Task: estimate the DFT (r2SCAN) result for C on O's site next to La on Hf's site in monoclinic HfO2 (P21/c) (charge -1, on the O site with 4 Hf at 2.14 to 2.25 Å, atom: O with 2 Hf at 1.98 to 2.08 Å and 1 La at 2.30 Å, 2.3 Å from the defect).
Answer: ground-state Bader charge of O -1.28 e and change in O Bader charge relative to the perfect crystal 0.01 e

Task: estimate the DFT (r2SCAN) result for lanthanum-site yttrium adjacent to a native oxygen interstitial in hexagonal La2O3 (charge +2, on the O site with 4 La at 2.37 to 2.45 Å, atom: O with 1 O at 1.48 Å and 5 La at 2.54 to 3.03 Å, bonded to the defect's own O).
Answer: ground-state Bader charge of O -0.77 e and change in O Bader charge relative to the perfect crystal 0.67 e